Calculated properties

Q: What does r²SCAN give for Li2Cu2CrTe4 [C2/m]?
A: The formation energy is -0.50 eV per atom.